Computed values

## aluminum substituted for nickel at the (111) twin boundary in MnP-structured NiSi, 0.88 solute atoms per nm²
RPBE results
remark: not checked against measurements
segregation energy from the same sort of site in bulk NiSi (negative if bound) (most stable site): -1.16 eV